Calculated properties

At the r2SCAN meta-GGA level, Ag4ZnF6 (space group P4/mnc) shows a rate of change of the band gap with pressure of -23.6 meV/GPa, a computed band gap volume deformation potential of 1.33 eV, a computed rate of change of the minimum vertical gap with the natural logarithm of volume of 1.33 eV and a bulk modulus of 56.4 GPa.